First-principles data

## HfS2 (R-3m)
revTPSS results
calculated minimum vertical band gap: 2.087 eV

## Al4NAs3 (Amm2, #38), (010) in-plane biaxial strain of +2%
r2SCAN+rVV10 results
remark: doubtful: the average over energy may be far from the value at the Fermi level itself, and can even change the other way
electronic DOS in a window of about ±0.2 eV centered on the Fermi energy: 0.084 states/eV per atom

## Al4AsSe3 (I4/mmm, #139), fixed Al4AsS3 cell
DFT-PBEsol results
lowest optical phonon frequency at Γ (imaginary shown as negative): 79.79 cm⁻¹

## CsRb2MgBr5 (Immm, #71), (100) in-plane biaxial strain of -0.75%
DFT-HSE06 results
calculated band-gap energy: 4.98 eV

## ordered Sr0.5Ca0.5BiBS4 (Cm, #8)
DFT-r2SCAN results
remark: doubtful
effective mass of electrons: 0.45 m₀

## ordered In0.75Ga0.25As0.25P0.25Sb0.5 (Cm, #8)
PET-OMat-S+D3(BJ) (machine-learned potential) results
enthalpy of formation: -0.11 eV per atom

## Cs2AuCl (Cmcm, #63)
r2SCAN+rVV10 results
atomic volume: 40.2 Å³ per atom

## PtAlF6 (C2/m, #12), fixed PtInF6 cell
vdW-DF3-opt1 results
remark: doubtful: the average over energy may be far from the value at the Fermi level itself, and can even change the other way
electronic DOS in a window of about ±0.2 eV centered on the Fermi energy: 0.690 states/eV per atom

## TaRuAl (P-62m, #189)
DFT-HSE06 results
calculated band-gap energy: 0.00 eV

## Cs4InF5 (I4)
PET-MAD-S 1.6 (machine-learned potential) results
enthalpy of formation: -2.66 eV per atom

## dizirconium silicide (Zr2Si) (I4/mcm, #140)
BLYP results
electronic DOS in a window of about ±0.2 eV centered on the Fermi energy: 0.583 states/eV per atom

## ordered PbSe0.6Te0.4 (Immm, #71), pressurized to 2 GPa
r2SCAN+rVV10 results
calculated band-gap energy: 0.42 eV